Calculated properties

TaSiCSn [Pmm2], -1.5% uniaxial strain along [001]; DFT-PBE; lattice constant a 3.003 Å; lattice constant b 3.129 Å; lattice constant c 7.237 Å; density 8.298 g/cm³; mean distance to the nearest neighbour 2.135 Å; shortest distance from Ta to its first shell of neighbours 2.687 Å
Tl₂BiSbSe₄ [C2/m], -1% biaxial strain in the (010) plane; DFT-PBEsol; lattice constant a 14.79 Å; lattice constant b 4.227 Å; lattice constant c 7.197 Å; density 7.891 g/cm³; mean distance to the nearest neighbour 2.949 Å; shortest distance from Se to its first shell of neighbours 2.868 Å
YScN₂ [P3m1], +2% uniaxial strain along [0001]; DFT-PBE; lattice constant a 3.323 Å; lattice constant c 16.65 Å; density 5.066 g/cm³; mean distance to the nearest neighbour 2.353 Å; shortest distance from N to its first shell of neighbours 2.320 Å; longest distance from N to its first shell of neighbours 2.417 Å
Ce₂RuAlO₆ [P4/mmm], at 5 GPa; DFT-PBEsol; lattice constant a 5.355 Å; lattice constant c 3.792 Å; density 7.701 g/cm³; mean distance to the nearest neighbour 2.014 Å; shortest distance from Ru to its first shell of neighbours 1.896 Å; longest distance from Ru to its first shell of neighbours 1.967 Å
Ge₂VSbTe₅ [P3m1], -2.25% biaxial strain in the (0001) plane; rev-vdW-DF2; lattice constant a 4.066 Å; lattice constant c 17.02 Å; density 6.513 g/cm³; mean distance to the nearest neighbour 2.851 Å; shortest distance from V to its first shell of neighbours 2.747 Å; longest distance from V to its first shell of neighbours 2.828 Å
ordered HfSn₀.₅Ge₀.₅O₄ [Cmmm]; DFT-r2SCAN; lattice constant a 6.636 Å; lattice constant b 6.700 Å; lattice constant c 6.247 Å; density 8.086 g/cm³; mean distance to the nearest neighbour 1.974 Å; shortest distance from Hf to its first shell of neighbours 2.055 Å
ordered SrZr₀.₅Hf₀.₅O₃ [Amm2], at 6 GPa; DFT-PBE; lattice constant a 8.214 Å; lattice constant b 5.807 Å; lattice constant c 5.818 Å; density 6.473 g/cm³; mean distance to the nearest neighbour 2.181 Å; shortest distance from O to its first shell of neighbours 2.033 Å
Tm2NiSn4 [Cmcm]; DFT-PBE; lattice constant a 4.380 Å; lattice constant b 34.22 Å; lattice constant c 4.352 Å